Calculations on the (0001) surface of hexagonal Co3CrSc2 in P6_3/mmc with r2SCAN+rVV10 yield a γ_surf of 2.00 J/m2. Calculations on the (111) surface of cubic CoCu6Pd in Fm-3m with DFT (r2SCAN) yield a γ_surf of 1.59 J/m2.